DFT results

bare Co(0001), surface Co atom (bonded to 9 Co, and to Al and Cl of the adsorbate; 0.1 Å above the adsorbate-free surface's top heavy atom) beside the adsorbed product of the step AlCl3 → AlCl2* + Cl*, coverage 1.19 per nm² by r²SCAN on r²SCAN+rVV10 geometries (remark: the product may have lower forms) => Bader charge on Co in the ground state -0.08 e, Bader charge on Co in the core-hole state, including the charge of the hole -0.14 e, on-site spin magnetic moment μs of Co (ground state, no core hole) 1.77 μB, m_spin at the Co site (core hole present) 0.43 μB